Calculated properties

At the r²SCAN+SOC level, monoclinic Tl3IF2 (P21/m) shows a valence-band spin splitting of 0.00 meV, a spin-splitting coefficient α_VB of 0.00 eV Å, a conduction band spin-splitting energy of 0.00 meV and a linear spin-splitting coefficient of the conduction band of 0.00 eV Å. At the DFT-r2SCAN level, trigonal CsK2Ho(PO4)2 (P-3m1) shows a modulus of rigidity of 34.9 GPa, an E of 88.2 GPa, a Poisson's ratio σ of 0.26, a volumetric mass density of 4.27 g/cm³, a K of 56.3 GPa and a universal elastic anisotropy index of 1.6. At the r²SCAN+rVV10 level, orthorhombic La4SnBiO (Cmcm) shows a N(E_F) of 0.57 per eV per atom. According to DFT-r2SCAN, SrCa3Sn12 (P4/mmm) has a number of electrons in occupied 5s states per Sn atom of 1.7, a mean energy of the filled tin 5s states measured from the Fermi level of -6.87 eV, a number of electrons in occupied 5p states per Sn atom of 2.7 and a mean energy of the filled tin 5p states measured from the Fermi level of -2.78 eV. According to DFT-r2SCAN, tetragonal Hf3Co2Rh (P4/mmm) has a plasma energy ħω_p of 4.36 eV, a Fermi velocity v_F (rms) of 4.82 ×10⁵ m/s, a figure of merit ρ_0λ of 13.0 ×10⁻¹⁶ Ω m², a smallest intraband plasma frequency of 2.97 eV, an ω_p,max of 4.90 eV and a figure of merit ρλ along the optimal transport axis of 10.4 ×10⁻¹⁶ Ω m². At the DFT-r2SCAN level, monoclinic FeIr2 (Cm) shows a number of electrons in occupied 3d states per Fe atom of 6.5, a mean energy of the filled iron 3d states measured from the Fermi level of -3.24 eV, a number of electrons in occupied 5d states per Ir atom of 7.9 and a mean energy of the filled iridium 5d states measured from the Fermi level of -3.76 eV. According to DFT-HSE06, monoclinic Na2Y2NpS6 (C2/m) has a calculated minimum vertical gap between the valence and conduction bands of 3.06 eV. According to DFT-r2SCAN, Y2AuGa2 (C2/m) has a number of electrons in occupied 4p states per Ga atom of 2.5 and a mean energy of the filled gallium 4p states measured from the Fermi level of -2.26 eV.